Computed values

Formula	Case	Theory	Remark	Anisotropic ¹⁹⁵Pt hyperfine coupling constant b (A∥ = a + 2b) [MHz]
antiferrodistortive strontium titanium oxide	substitutional Pt impurity at the Ti site (Pt$_{Ti}$), charge +1, spin 1/2, about C1 symmetry, nucleus: Pt with 6 O at 1.93 to 1.99 Å, part of the defect and with the most spin	r2SCAN on HSE06 geometries	transition-metal guests' couplings missed their lab check; some of the distortion may be the host's own; the orbital term is left out, and may be large; in a test radical the isotropic part was over 25% off the all-electron value	-175